r2SCAN+rVV10 gives a vacuum-separated Hf0.5Zr0.5O2 (011) slab containing 8 cation planes and constructed from the non-centrosymmetric orthorhombic structure (space group Pca2_1) (polar axis c, Hf and Zr in alternate planes, with 1 × (NH2⁻ added on the positive face and H⁺ added on the negative face) per 37 Å² cell) (remark: not checked against measurements) a percentage change from bulk in the separation of cation layers 1 and 2 (labelled from the positively polarised face) of -22.4 %, a percentage change from bulk in the separation of cation layers 2 and 3 (labelled from the positively polarised face) of 10.6 %, a percentage change from bulk in the separation of cation layers 3 and 4 (labelled from the positively polarised face) of -3.2 %, a percentage change from bulk in the separation of cation layers 4 and 5 (labelled from the positively polarised face) of 2.6 %, a percentage change from bulk in the separation of cation layers 5 and 6 (labelled from the positively polarised face) of -2.3 % and a percentage change from bulk in the separation of cation layers 6 and 7 (labelled from the positively polarised face) of 4.6 %. r2SCAN+rVV10 gives a vacuum-separated ZrO2 (112) slab containing 8 cation planes and constructed from the tetragonal structure (space group P42/nmc) (indexed on a 3.6 × 3.6 × 5.2 Å cell, with 1 × (O added as a peroxide) on each face per 37 Å² cell) (remark: not checked against measurements) a cation layer 1–2 spacing change vs. bulk (layer 1 at surface, avg. of both sides) of -14.6 %, a cation layer 2–3 spacing change vs. bulk (layer 1 at surface, avg. of both sides) of 6.3 %, a cation layer 3–4 spacing change vs. bulk (layer 1 at surface, avg. of both sides) of 1.2 % and a cation layer 4–5 spacing change vs. bulk (layer 1 at surface, avg. of both sides) of -2.6 %. r2SCAN+rVV10 gives a free-standing HfO2 slab (parent phase: monoclinic P21/c, orientation: (001), cation layers: 6) (2×1 cell, bare) (remark: this method missed its lab check) a cation layer 1–2 spacing change vs. bulk (layer 1 at surface, avg. of both sides) of 1.6 %, a cation layer 2–3 spacing change vs. bulk (layer 1 at surface, avg. of both sides) of 1.3 % and a cation layer 3–4 spacing change vs. bulk (layer 1 at surface, avg. of both sides) of 1.1 %. r2SCAN+rVV10 gives a (-201)-oriented freestanding β-Ga2O3 (C2/m) film 6 cation layers thick (indexed on a 12.2 × 3.0 × 5.8 Å cell, 2×1 cell, with 2 HF taken up on each face per 45 Å² cell) (remark: not checked against measurements) a cation layer 1–2 spacing change vs. bulk (layer 1 at surface, avg. of both sides) of 5.5 %, a cation layer 2–3 spacing change vs. bulk (layer 1 at surface, avg. of both sides) of -1.0 % and a cation layer 3–4 spacing change vs. bulk (layer 1 at surface, avg. of both sides) of 1.0 %. r2SCAN+rVV10 predicts that an unsupported MgO(100) film (NaCl structure, Fm-3m, 8 cation layers) (2×2 cell, with 1 NH3 taken up on each face per 35 Å² cell) (remark: not checked against measurements) has a cation layer 1–2 spacing change vs. bulk (layer 1 at surface, avg. of both sides) of -0.7 %, a cation layer 2–3 spacing change vs. bulk (layer 1 at surface, avg. of both sides) of 0.3 %, a cation layer 3–4 spacing change vs. bulk (layer 1 at surface, avg. of both sides) of 0.1 % and a cation layer 4–5 spacing change vs. bulk (layer 1 at surface, avg. of both sides) of 0.1 %.